Task: estimate the HSE06-D3//r2SCAN+rVV10 result for HCl/Si(100)-(2×1)-F (one F bonded to each dimer atom) (coverage 0.85 per nm², intact) (remark: not checked against measurements).
Answer: E$_{slab}$+ads − E$_{slab}$ − E$_{ads}$,free -0.22 eV

Task: estimate the rev-vdW-DF2//r2SCAN+rVV10 result for CoCp(CO)2 adsorbed on hydroxylated anatase TiO2(001), with 4.7 terminal OH per nm² (coverage 0.78 per nm², intact) (remark: not checked against measurements; the real surface's reconstruction is left out).
Answer: E$_{slab}$+ads − E$_{slab}$ − E$_{ads}$,free -0.64 eV

Task: estimate the r2SCAN+rVV10 result for TiI4 on fluorinated α-Al2O3(0001), bridging F density 15.3 × 10¹⁴ cm⁻² (molecular adsorption, coverage 0.73 nm⁻²) (remark: not checked against measurements).
Answer: E$_{slab}$+ads − E$_{slab}$ − E$_{ads}$,free -0.45 eV

Q: What does rev-vdW-DF2//r2SCAN+rVV10 give for NO/α-quartz SiO$_{2}$(0001) (bare, Si–O–Si-terminated) (coverage 0.70 per nm², intact) (remark: not checked against measurements)?
A: The E$_{slab}$+ads − E$_{slab}$ − E$_{ads}$,free is -0.12 eV.

Q: What does rev-vdW-DF2//r2SCAN+rVV10 give for HexSH adsorbed on β-Si3N4(0001) with 6.0 F and 6.0 NH per nm² (coverage 0.67 per nm², intact) (remark: not checked against measurements)?
A: The E$_{slab}$+ads − E$_{slab}$ − E$_{ads}$,free is -0.58 eV.

Task: estimate the r2SCAN+rVV10//rev-vdW-DF2 result for Mo(CH2CHCH2)Cp(CO)2 adsorbed on Mo(321) (remark: the same calculation in rev-vdW-DF2 missed its lab check; some starts fell apart, so it may be short-lived).
Answer: chemisorption or physisorption energy (negative if bound) -6.36 eV and formation energy relative to Mo(s), CH$_{4}$(g), H$_{2}$O(g) and H$_{2}$(g) 7.75 eV

Q: What does r2SCAN+rVV10 give for hydroxylated rutile SnO$_{2}$(110) with 4.7 terminal OH and 4.7 bridging OH per nm², with SiF$_{4}$ adsorbed (coverage 0.78 per nm², intact) (remark: not checked against measurements; depends on the slab's thickness)?
A: The E$_{slab}$+ads − E$_{slab}$ − E$_{ads}$,free is -0.49 eV.

Task: estimate the RPBE-D3//r2SCAN+rVV10 result for SiMe2(NMe2)2 adsorbed on amorphous HfO2 with 6.7 OH per nm² (coverage 0.84 per nm², intact) (remark: not checked against measurements; one small patch, and a learned potential made the glass).
Answer: E$_{slab}$+ads − E$_{slab}$ − E$_{ads}$,free -1.13 eV

Q: What does RPBE//rev-vdW-DF2 give for Si2H6 adsorbed on Ru(0001) precovered with 11.8 O per nm² (1.02 nm² cell) (remark: the same calculation in rev-vdW-DF2 missed its lab check on clean surfaces; it may split as it lands)?
A: The chemisorption or physisorption energy (negative if bound) is 0.40 eV.

Task: estimate the RPBE//rev-vdW-DF2 result for MoOCl adsorbed on Si-terminated tetragonal MoSi2(112) (remark: the same calculation in rev-vdW-DF2 missed its lab check).
Answer: chemisorption or physisorption energy (negative if bound) -4.57 eV and formation energy relative to Mo(s), HCl(g), H$_{2}$O(g) and H$_{2}$(g) -1.82 eV

Q: What does rev-vdW-DF2//r2SCAN+rVV10 give for SiMe3(NHSiMe3) adsorbed on bare amorphous InGaZnO4 (coverage 0.86 per nm², intact) (remark: not checked against measurements; one small patch, and a learned potential made the glass; a bond of the surface opens)?
A: The E$_{slab}$+ads − E$_{slab}$ − E$_{ads}$,free is -1.89 eV.

Task: estimate the optB88-vdW//rev-vdW-DF2 result for Ir(111) with adsorbed Zn(C$_{2}$H$_{5}$)Cl (remark: the same calculation in rev-vdW-DF2 missed its lab check; a bond is so stretched that an adsorbate may be little more than its pieces; some starts fell apart, so it may be short-lived).
Answer: chemisorption or physisorption energy (negative if bound) -1.65 eV and formation energy relative to Zn(s), CH$_{4}$(g), HCl(g) and H$_{2}$(g) -0.45 eV